[harmonic transition-state theory on r²SCAN+rVV10//rev-vdW-DF2] loss of one H atom from adsorbed RhH(CO)4 to the Rh(111) surface, leaving Rh(CO)4* and H*, at an oxygen precoverage of 7.9 atoms per nm², surface cell area 1.01 nm² (remark: the same calculation in rev-vdW-DF2 missed its lab check on clean surfaces' barriers; the layer rearranges into a higher form than its reference, and a lower one may exist; the search may have missed a lower arrangement of the layer; the saddle is mainly another motion than the bond's breaking; the slab's lower magnetic state isn't used; may be too fast, as any rise to the separated fragments isn't counted): log10 of the reactive sticking coefficient at 300 °C, neglecting site blocking by the layer = 0.0
[harmonic transition-state theory on r²SCAN+rVV10//rev-vdW-DF2] reaction AlH3(N(CH3)3)* → AlH3* + N(CH3)3* on Al/Sc-terminated Al3Sc(111) precovered with 5.2 I per nm², surface cell area 1.16 nm² (remark: the same calculation in rev-vdW-DF2 missed its lab check on clean surfaces' barriers; no saddle was found on the path; may be too fast, as any rise to the separated fragments isn't counted): log10 of the reactive sticking coefficient at 300 °C, neglecting site blocking by the layer = -2.8
[harmonic transition-state theory on RPBE//rev-vdW-DF2] dissociation of adsorbed HCOOH to adsorbed HCO and OH on the Mo(321) surface with C6H6 preadsorbed at a coverage of 1.2 nm⁻², surface cell area 1.67 nm² (remark: any barrier to entering the layer is left out): log10 of the reactive sticking coefficient at 300 °C, neglecting site blocking by the layer = -0.1
[harmonic transition-state theory on rev-vdW-DF2] decomposition of CH3CH(CH3)OH* into CH3C(CH3)OH* and H* over Ir(111) with MeCp preadsorbed at 1.9 × 10¹⁴ cm⁻², surface cell area 1.61 nm² (remark: this method missed its lab check on clean surfaces' barriers; any barrier to entering the layer is left out; may be too fast, as any rise to the separated fragments isn't counted): log10 of the reactive sticking coefficient at 300 °C, neglecting site blocking by the layer = -3.7
[harmonic transition-state theory on RPBE//rev-vdW-DF2] reaction H2* → 2 H* on Ni/Si-terminated NiSi(111) precovered with 1.9 (EtCp) per nm², surface cell area 1.54 nm² (remark: any barrier to entering the layer is left out): log10 of the reactive sticking coefficient at 300 °C, neglecting site blocking by the layer = -4.4
[harmonic transition-state theory on RPBE//rev-vdW-DF2] reaction Al(CH3)3* → Al(CH3)2* + CH3* on Al-terminated θ-CuAl2(001) precovered with 3.8 (Cp) per nm², surface cell area 1.83 nm² (remark: the barrier may be far too high, as the path may not begin at the reactant's lowest pose; the surface itself rearranges; the layer rearranges into a higher form than its reference, and a lower one may exist; the search may have missed a lower arrangement of the layer): log10 of the reactive sticking coefficient at 300 °C, neglecting site blocking by the layer = -26.1
[harmonic transition-state theory on rev-vdW-DF2] reaction SiH3N(CH3)2* → SiH2N(CH3)2* + H* on Si-terminated MnP-type RhSi(011) (axes b < a < c) precovered with 3.8 PF3 per nm², surface cell area 1.58 nm² (remark: this method missed its lab check on clean surfaces' barriers; the layer rearranges into a higher form than its reference, and a lower one may exist; may be too fast, as any rise to the separated fragments isn't counted): log10 of the reactive sticking coefficient at 300 °C, neglecting site blocking by the layer = 0.0
[harmonic transition-state theory on rev-vdW-DF2] reaction Co(tmeda)Cl2* → Co(CH3N(CH2)CH2CH2N(CH3)CH3)Cl2* + H* on Si-terminated CoSi2(111) precovered with 5.4 CH3 per nm², 1.49 nm² cell, tmeda: tetramethylethylenediamine (remark: this method missed its lab check on clean surfaces' barriers; the surface itself rearranges; any barrier to entering the layer is left out; may be too fast, as any rise to the separated fragments isn't counted): log10 of the reactive sticking coefficient at 300 °C, neglecting site blocking by the layer = -0.1
[harmonic transition-state theory on RPBE//rev-vdW-DF2] loss of CH3 from adsorbed Nb(CH3)3Cl2, giving Nb(CH3)2Cl2* and CH3*, on Si-terminated NbSi2(10-12) already carrying 6.5 CH3 per nm², surface cell area 1.53 nm² (remark: the barrier may be far too high, as the path may not begin at the reactant's lowest pose; the saddle has no imaginary mode on a rigid slab; the surface itself rearranges; the layer rearranges into a higher form than its reference, and a lower one may exist; may include a further rebuilding of the surface; may be too fast, as any rise to the separated fragments isn't counted): log10 of the reactive sticking coefficient at 300 °C, neglecting site blocking by the layer = -45.9
[harmonic transition-state theory on r²SCAN+rVV10//rev-vdW-DF2] reaction HCl* → Cl* + H* on Ru/Si-terminated CsCl-type RuSi(110) precovered with 3.1 Cl per nm², surface cell area 0.97 nm² (remark: the same calculation in rev-vdW-DF2 missed its lab check on clean surfaces' barriers; any barrier to entering the layer is left out): log10 of the reactive sticking coefficient at 300 °C, neglecting site blocking by the layer = -0.2
[harmonic transition-state theory on rev-vdW-DF2] reaction Ru(Me-amd)2(CO)2* → Ru(Me-amd)(CO)2* + Me-amd* on Ru(10-15) precovered with 10.6 B per nm², 1.69 nm² cell, Me-amd: N,N'-dimethylacetamidinate (remark: this method missed its lab check on clean surfaces' barriers; the surface itself rearranges; the search may have missed a lower arrangement of the layer; only an estimate, as no saddle converged; may be too fast, as any rise to the separated fragments isn't counted): log10 of the reactive sticking coefficient at 300 °C = 0.0
[harmonic transition-state theory on RPBE//rev-vdW-DF2] the reaction Ni(CH2CHCH2)(Cp)* → Ni(CH2CHCH)(Cp)* + H* on Ni-terminated δ-Ni2Si(100) (axes b < a < c) precovered with 3.8 Cl per nm², 1.05 nm² cell (remark: the barrier may be too high, as the path starts above the reactants' lowest state; the layer rearranges into a higher form than its reference, and a lower one may exist; may be too fast, as any rise to the separated fragments isn't counted): log10 of the reactive sticking coefficient at 300 °C, neglecting site blocking by the layer = -9.0